Calculated properties

When a V_O–NH complex near the a-Al2O3/β-Ga2O3(-201) interface (at a depth of 1.1 Å in amorphous Al2O3 from interface 1) is calculated with HSE06 (remark: one site in one model; the passivant doesn't stay bonded at the defect; this method missed its lab check), the isotropic N-14 hyperfine coupling of the atom with the most spin (charge state +3) is 31.4 MHz.
When the reaction CH2N* → CH2* + N* on Sc/Si-terminated ScSi(010) (axes c < a < b) is calculated with rev-vdW-DF2, the C-N distance in the transition state (breaking bond) is 2.04 Å, the magnitude of the transition state's imaginary frequency (rigid slab) is 616 cm-1, the net Bader charge on the adsorbate in the transition state is -2.35 e and the zero-point correction to the forward barrier is -0.08 eV.
When phosphorus vacancy near the heterointerface of pseudomorphic In0.5Ga0.5P grown on GaAs(001) (in the In0.5Ga0.5P, 6.3 Å away from interface 1, site bonded to 2 gallium and 2 indium atoms) is calculated with TASK (remark: one site in one model; the same calculation in HSE06 missed its lab check), the transition level above valence band of GaAs (+1/-1) is 0.75 eV.
When Be_C in 4H-SiC (4H polytype, charge +1, spin 3/2, on the quasi-cubic site of C, about C3v symmetry, nucleus: Si with 3 C at 1.85 Å and 1 Be at 2.11 Å, 2.11 Å from the atom with the most spin) is calculated with HSE06 (remark: this charge is never the stable one; the isotropic part lacks core polarization), the isotropic ²⁹Si hyperfine coupling a is -21.6 MHz and the axial ²⁹Si hyperfine coupling b (A∥ = a + 2b) is -13.5 MHz.
We ran r2SCAN on HSE06 geometries on B_N in c-BN (charge -1, spin 1/2, about C3v symmetry, nucleus: N with 4 B at 1.55 to 1.57 Å, 2.64 Å from the atom with the most spin, mean of 3 alike) (remark: in a test radical the isotropic part was over 25% off the all-electron value) and found that its isotropic ¹⁴N hyperfine coupling a is 6.61 MHz and its axial ¹⁴N hyperfine coupling b (A∥ = a + 2b) is 1.93 MHz.
We ran r2SCAN+rVV10 on the ligand transfer F* + B(OCH3)3 → OCH3* + BF(OCH3)2, which hands OCH3 to a top Si atom (originally bonded to 3 O and 1 F) on α-cristobalite SiO2(101) with 4.9 F per nm² (1.63 nm² cell) and found that its O-Si distance at the transition state (a bond that the reaction forms) is 1.73 Å, its B-F distance at the transition state (a bond that the reaction forms) is 1.63 Å, its B-O distance at the transition state (a bond that the reaction breaks) is 1.54 Å, its F-Si distance at the transition state (a bond that the reaction breaks) is 1.91 Å and its lower bound on the transition state's imaginary frequency is 39 cm-1.
When the (Al_Hf–Ta_Hf) defect complex in baddeleyite-type HfO2 (charge -1, spin 1/2, about C1 symmetry, nucleus: Hf with 7 O at 2.03 to 2.25 Å, 3.38 Å from the atom with the most spin) is calculated with DD-PBE0 on HSE06 geometries, the net spin on the atom (in its Voronoi cell) is 0.006 electrons.
When Cl diffusion along the Σ13 (431)[-111] symmetric tilt grain boundary in bcc Mo is calculated with PBEsol (remark: the same calculation in r2SCAN missed its lab check), the activation energy including any defect formation (along [-111]) is 0.76 eV, the activation energy including any defect formation (along [2-57]) is 2.47 eV, the activation energy in the easiest direction minus the bulk's is -2.41 eV and the activation energy in the easiest direction minus the bulk's, plus the segregation energy is -3.91 eV.